Computed values

HSE06 predicts that SrSn2O3(010) (Pcca) (2 Sn termination above 3 O, from the bulk band edges) has an E_vac − E_CBM of 3.04 eV. HSE06 predicts that the (110) surface of NiAl2O4 (P4122) (ending in half a plane of Al over Ni2Al2O6, from the bulk band edges) has an E_vac − E_CBM of 0.95 eV. r2SCAN+U gives CuNiO2(100) (C2/m) (O termination above CuNi, from the bulk band edges) an E_vac − E_CBM of 3.95 eV. r²SCAN predicts that YCu2O4(11-1) (C2/c) (O termination above YO, from the bulk band edges) has an E_vac − E_CBM of 4.51 eV. r²SCAN gives a (001) slab of iridarsenite (iridium diarsenide) (P21/c) (As termination above As and Ir, from the bulk band edges) an E_vac − E_CBM of 4.37 eV. r2SCAN+rVV10 gives CaSb2F8(110) (C2/m) (F termination above F and Sb, from the bulk band edges) an E_vac − E_CBM of 2.29 eV. HSE06 predicts that Cd5ZnO6(131) (C2/m) (Cd5ZnO6 termination above Cd5ZnO6, from the bulk band edges) has an E_vac − E_CBM of 4.43 eV. r²SCAN gives Ho(TeO3)Cl(101) (Pnma) (O termination above Te and Cl, from the bulk band edges) (remark: 4f levels left out) an E_vac − E_CBM of 3.16 eV. HSE06 predicts that LaMoO4(11-1) (C2/c) (a half-occupied layer of O termination above Mo, O, O, La, O, O, La, O, O, Mo, 2 O and Mo, from the bulk band edges) has an E_vac − E_CBM of 4.70 eV. HSE06 predicts that barium zinc oxide(10-10) (P3121) (O termination above BaZn, from the bulk band edges) has an E_vac − E_CBM of 1.26 eV. r2SCAN+rVV10 gives the (210) surface of Ga3AlSb4 (P-43m) (ending in half a plane of Ga over 2 Sb, from the bulk band edges) an E_vac − E_CBM of 3.89 eV. r²SCAN predicts that the (10-1) surface of La2SiO5 (P21/c) (ending in O over 2 O and La, from the bulk band edges) has an E_vac − E_CBM of 1.30 eV. HSE06 gives Rb2AgAsS4(001) (P-1) (Ag termination above 2 S, from the bulk band edges) an E_vac − E_CBM of 2.45 eV. r2SCAN+rVV10 predicts that InGa7Sb8(110) (F-43m) (InGa3Sb4 termination above Ga4Sb4, from the bulk band edges) has an E_vac − E_CBM of 4.36 eV. HSE06 gives HgC4N3H5Cl2(011) (P21/m) (Cl (out of HCl2) termination above Hg, from the bulk band edges) an E_vac − E_CBM of 3.48 eV. HSE06 gives BaAgTeF(100) (P4/nmm) (BaAgTeF termination above BaAgTeF, from the bulk band edges) an E_vac − E_CBM of 1.63 eV.